Si: silicon with 2 B added and 4 Si removed, in charge state −1, structure c706d8
functional: PBEsol
E_rel (start = 0): -0.39 eV